Calculated properties

Ca4Ag in I4/m, No. 87 / PET-OMAD-S (machine-learned potential) / mean atomic volume: 33.9 Å3/atom
SrMn2Sb2 in P-3m1, No. 164 / HISS (remark: not the ground state; doubtful: it relaxed to a cell whose proportions differ from the given one's by over 8%) / lowest zone-center optical phonon frequency (negative if imaginary): 66.21 cm⁻¹
PbSi7 in R3, No. 146 / r2SCAN meta-GGA / mean atomic volume: 20.1 Å3/atom
Cu3Ag in I4/mmm, No. 139 / r2SCAN meta-GGA / bulk resistivity at room temperature: 2.2 μΩ cm
orthorhombic MgSiN2 in Pna21, No. 33, +0.75% biaxial strain in the (100) plane / r2SCAN meta-GGA / mean atomic volume: 10.7 Å3/atom
MgHg2SeTe2 in P3m1, No. 156 / r2SCAN meta-GGA / mean atomic volume: 32.9 Å3/atom
Ga4AlN4As in I-4m2, No. 119, at 5 GPa / r²SCAN-L / electronic DOS in a window of about ±0.2 eV centered on the Fermi energy: 0.075 states/eV per atom
Zn4Si in Im-3m / r2SCAN meta-GGA / heat of formation: 0.32 eV/atom
InAl4As2Sb3 in Cm, No. 8, +2% uniaxial strain along [010] / PET-OMAD-S+D3(BJ) (machine-learned potential) / strain energy per atom: 2.332 meV/atom / uniaxial stress (+ tensile, − compressive): 1.418 GPa
Ni3ZnAl2 in P4/mmm, No. 123 / r2SCAN meta-GGA / ρ × λ parallel to the c axis: 8.091 10⁻¹⁶ Ω m²
TiSe2 in Fd-3m, on the lattice of TiS2 / r2SCAN meta-GGA / nearest-neighbor distance averaged over all atoms: 2.505 Å / mean bond length between the Se site and its 3 nearest neighbours: 2.505 Å
Al3B2P5 in Imm2 / MS1 / mean atomic volume: 16.7 Å3/atom